formula & system & theory & Wiberg bond order from Fe to the ligand's C & lowest Wiberg bond order from Fe to water & highest Wiberg bond order from Fe to water \\
\hline
aqueous [Fe(CN)2(H2O)4] & octahedral, quintet, ligand bound by 2 C; ligand, in any protonation state: cyanide & ωB97M-V/SMD//B3LYP-D4 with no outer waters & 0.32 & 0.12 & 0.13 \\